3C-SiC (space group F-43m) doped with 1.5×10²¹ cm⁻³ As occupying 3.12% of the C sites, periodic array of neutral dopants, at the undoped r2SCAN lattice, no spin-orbit coupling | TASK on r²SCAN geometries (remark: not checked against measurements) | number of free electrons per dopant: 1
hydroxylated α-cristobalite SiO₂(101) with 4.9 single silanols per nm², etch step (*NH)2(*O)SiF + CH3F(g) → (*NH)(*O)SiF2 + *NH(CH3) (CH3F breaking the Si-N back bond; NH in place of two of the site's O neighbours), 1.63 nm² cell | transition-state theory on RPBE//r²SCAN+rVV10 (remark: r2SCAN+rVV10 missed its lab check on barriers; a lower path may exist) | log10 of the rate of crossing the barrier in s⁻¹ (from the gas at 1 Torr, per free site, 25 °C): -51.3 | log10 of the rate of crossing the barrier in s⁻¹ (from the gas at 1 Torr, per free site, 250 °C): -28.7 | log10 of the rate of crossing the barrier in s⁻¹ (from the gas at 1 Torr, per free site, 600 °C): -16.4
Si(001)-supported HfO₂/SiO₂ containing Al dopants, Si atom (bonded to 4 O at 1.60 to 1.63 Å; 2.4 Å into the amorphous SiO2 from the SiO2/HfO2 interface nearest the channel's upper face) in a stack | HSE06 ΔSCF (remark: atoms' shifts narrowly missed their lab check; one small model of the interface; the frozen core made Si's shifts 12% too large in test molecules; includes this model's interface dipole) | core-level Si 2p binding-energy shift (relative to the mean line inside the Si): 3.50 eV
gaseous Al(MeCp), 10 Pa in 100 Pa of N2 | unimolecular rate theory on ωB97M(2)//PBE0-D3(BJ) (remark: the same calculation in ωB97M-V missed its lab check on main-group rates) | log10 of an upper bound on the total one-step unimolecular decomposition rate in s⁻¹ (100 °C): -37.6 | log10 of an upper bound on the total one-step unimolecular decomposition rate in s⁻¹ (200 °C): -26.0 | log10 of an upper bound on the total one-step unimolecular decomposition rate in s⁻¹ (300 °C): -18.4 | log10 of an upper bound on the total one-step unimolecular decomposition rate in s⁻¹ (400 °C): -13.1 | temperature at which an upper bound on the total one-step unimolecular decomposition rate reaches 0.01 s⁻¹: 785 °C
La-substituted, oxygen-deficient TiO₂ (α-PbO₂ type, 2 Ti replaced and 1 O removed per 16 f.u.), lowest arrangement found, stress-free, space group P1 | r²SCAN+rVV10 (remark: not checked against measurements; the α-PbO2-type cell is partly reconstructed; the α-PbO2-type cell's phonons weren't tested) | shortest lattice constant: 4.759 Å | middle lattice constant: 5.069 Å | longest lattice constant: 5.377 Å | volume per formula unit: 32.35 Å³ | largest displacement from an ideal site: 1.11 Å
the reaction CH3C(C)CH* → CH3CC* + CH* on Al-terminated Al3Ti(110) | rev-vdW-DF2 (remark: not checked against measurements) | reaction energy (each species adsorbed separately): 0.60 eV
freestanding (110)-oriented Hf₀.₅Zr₀.₅O₂ thin film 8 cation layers thick, cut from the ferroelectric orthorhombic Pca2_1 phase, polar axis c, Hf and Zr in alternate planes, with 5 H2O taken up on each face per 37 Å² cell | r²SCAN+rVV10 (remark: not checked against measurements) | mean bond length of OH bound to 3 cations (at the surface): 2.24 Å | mean Bader charge of OH bound to 3 cations (at the surface): -0.69 e | mean Bader charge of H2O bound to no cations (at the surface): -0.01 e | mean bond length of H2O bound to 1 cation (at the surface): 2.22 Å | mean Bader charge of H2O bound to 1 cation (at the surface): -0.01 e
bare TiSi₂(001) in the C54 phase, tetrakis(dimethylamido)hafnium adsorbed on a full inhibitor layer of butanal (bound by butanal → C4H7O* + H*; 3.8 per nm²), 1.57 nm² cell, gas at 10 Pa | transition-state theory on r²SCAN+rVV10 (remark: not checked against measurements; the inhibitors move aside, over an unknown barrier; the slab has a lower form; with estimated vibrations) | log10 of the equilibrium fractional coverage by the intact molecule, ignoring reactions (250 °C): -6.6
bare TiN (100) substrate, surface Ti atom (bonded to H and 5 N; 0.1 Å below the adsorbate-free surface's top heavy atom) beside intact adsorbed SiH(NMe2)3, coverage 0.86 per nm² | r²SCAN ΔSCF on r²SCAN+rVV10 geometries (remark: its lab check passed, but had no case like this; its calibration, in a metal, may not carry over) | core-level Ti 2p3/2 binding energy (from the Fermi level, calibrated to one measured line): 454.76 eV
amorphous indium gallium zinc oxide with an atomic ratio of In:Ga:Zn = 1:1:2, H atom (neighbours In at 1.73 Å (which has 4 O), Zn at 2.00 Å (4 O); nearest O at 2.34 and 2.64 Å) at an O vacancy holding two H (charge 0; as two H on metals; the missing O was bonded to 3 In and 1 Zn; nearest metals In at 2.1 Å, Zn at 2.3 Å, In at 2.5 Å, In at 2.6 Å and Zn at 3.4 Å) | HSE06 on r²SCAN geometries (remark: such values missed their lab check, which had only other elements; a learned potential made the glass; includes a lasting rearrangement of the glass) | quadrupole coupling C_Q of ²H: 0.056 MHz | field-gradient asymmetry η: 0.30
diamond cubic Si (Fd-3m), interstitial C next to interstitial H, charge -1, atom: C with 1 H at 1.10 Å and 3 Si at 1.88 to 1.89 Å, part of the defect | HSE06 ΔSCF on r²SCAN geometries (remark: such values missed their lab check; one k-point can split like atoms by about 0.3 eV) | core-level C 1s binding-energy shift (relative to C on Si's site at charge 0): -1.58 eV
amorphous indium gallium zinc oxide with an atomic ratio of In:Ga:Zn = 2:3:1, O atom (bonded to 1 In, 2 Ga and 1 Zn at 1.92 to 2.43 Å), defect-free, quenched sample 1 | r2SCAN (remark: such values missed their lab check; a learned potential made the glass) | quadrupole coupling C_Q of ¹⁷O: 3.57 MHz | field-gradient asymmetry η: 0.14
monoclinic zirconia, substitutional Os impurity at the Zr site, net spin 1 μB at charge -3 and 0 μB at charge -4, in a metastable form at charge -4 | HSE06 + one-dimensional multiphonon theory (remark: one charge is never the lowest (negative U); it has rearranged away from the named sites; the repulsion is overstated; such values missed their lab check badly, and real capture can be far faster) | direct multiphonon capture cross-section at 300 K (electron capture at charge -3): 3.3e-22 cm² | direct multiphonon capture cross-section at 150 K (electron capture at charge -3): 2e-24 cm² | direct multiphonon capture cross-section at 450 K (electron capture at charge -3): 4.2e-21 cm² | direct multiphonon capture coefficient at 300 K (electron capture at charge -3): 2.2e-15 cm³/s | activation energy of the capture cross-section near 300 K (electron capture at charge -3): 0.18 eV
reaction Ti(CH3)(Cp)* → Ti(Cp)* + CH3* on Si-terminated TiSi(210) (axes b < c < a) | optB88-vdW//rev-vdW-DF2 (remark: the same calculation in rev-vdW-DF2 missed its lab check) | activation barrier from the adsorbed reactant: 1.18 eV
4H-SiC (P63mc), Ni on Si's site, on the hexagonal site of Si, net spin 2 μB at charge 0 and 3 μB at charge -1 | HSE06 | transition level above valence band (0/-1): 0.83 eV | transition level below conduction band (0/-1): 2.31 eV
pristine W(110), full inhibitor layer of butylamine (bound by BuNH2 → C4H10N* + ½ H2), 1.48 nm² cell, 6.1 molecules per nm² | r²SCAN+rVV10 (remark: this form may be reached only by further steps) | diameter of the widest opening once the most weakly held molecule is removed: 0.4 Å | fraction of the surface covered by the molecules' van der Waals spheres: 1 | diameter of the widest opening: 0.0 Å | mean height of the molecules' top atoms above the surface: 7.3 Å
amorphous Al₂O₃ surface bearing 7.2 OH groups per nm², reaction O-H* + MoOCl4 → O-MoOCl3* + HCl at a full inhibitor layer of acetylacetone (enol) (bound by Hacac + OH* → C5H7O2* + H2O; 3.6 per nm²), less one molecule per cell,, 1.11 nm² cell | optB88-vdW//r²SCAN+rVV10 (remark: not checked against measurements; from a constrained structure, not a true saddle; one patch of a glass that a learned potential made; the slab has a lower form) | transition-state energy (relative to the separated reactants): -0.63 eV | activation barrier (from the adsorbed state): 0.30 eV | shift of the transition-state energy by the inhibitor (inhibited less uninhibited surface, each at its best site): 0.57 eV
copper (111) surface, bare before adsorption, with 4.6 × 10¹⁴ Cl atoms/cm² adsorbed, removal of one surface atom as CuCl(g), 0.66 nm² cell | RPBE//r²SCAN+rVV10 (remark: not checked against measurements; an upper bound) | removal energy (at the easiest site found, with any ligands taken from the surface): 2.69 eV
hydrogen-passivated Si₀.₅Ge₀.₅(100)-2×1 surface (one H on each dimer atom), N atom (in C9H24HfN3; bonded to 2 C and Hf; one of 3 alike) of the adsorbed product of the step Si-H* + Hf(NEtMe)4 → Si-Hf(NEtMe)3* + HNEtMe, coverage 0.82 per nm² | r²SCAN on r²SCAN+rVV10 geometries (remark: one random arrangement of the alloy; the product may have lower forms) | Bader charge of N (ground state): -1.26 e | Bader charge of N (with the core hole, counting its charge): -1.21 e | adsorbate's gain of Bader electrons with the core hole (which overstates the charge transfer): 0.20
AlCl3 adsorbed on bare NiAl(110), coverage 1.08 per nm², intact | vdW-DF2 (remark: the same calculation in r2SCAN+rVV10 missed its lab check) | adsorption energy (against half a free Al2Cl6 molecule): -0.52 eV
gaseous In(NCO)3, name: tris(isocyanato)indium | ωB97X-D3(BJ) | In-N distance (center to ligand): 1.997 Å | N-In-N angle: 120 degrees
α-PbO2-type TiO2 with 2 Dy for Ti and 1 O vacancy in 12 formula units, lowest arrangement found, stress-free | r²SCAN+rVV10 (remark: this method missed its lab check; the rutile cell is partly reconstructed; the rutile cell can't hold a distortion that may lower it; the α-PbO2-type cell is partly reconstructed; these methods wrongly put other TiO2 phases below rutile; the α-PbO2-type cell's phonons weren't tested) | energy relative to the rutile phase: -88.6 meV per formula unit
amorphous-phase InGaZnO₄, Zn atom (bonded to 4 O; to 5 O without the defect; 2.58 Å from the defect) at an O vacancy (charge +2; the missing O was bonded to 2 Ga and 1 Zn; nearest metals Ga at 2.3 Å, Zn at 2.6 Å, Ga at 3.0 Å, Ga at 3.4 Å and Zn at 3.4 Å) | r2SCAN (remark: not checked against measurements; a learned potential made the glass; without the cell's charged background, about 0.2 eV higher per unit of positive charge; with the core hole its sign may differ) | initial-state Zn 1s binding-energy shift (relative to its element's mean in the defect-free film): 0.47 eV | initial-state Zn 1s binding-energy shift (relative to the same atom without the defect): 0.42 eV
acid dissociation [Ce(SO₄)₂(H₂O)₅] ⇌ [Ce(SO₄)₂(OH)(H₂O)₃]⁻ + H₂O + H⁺ in aqueous solution, ligand, in any protonation state: sulfate | r²SCAN-D4/SMD//B3LYP-D4 with 12 explicit outer waters (remark: the same calculation in ωB97M-V/SMD missed its lab check; the method's mean absolute error on like measurements is 2.6 log units) | pKa at 25 °C: 2.7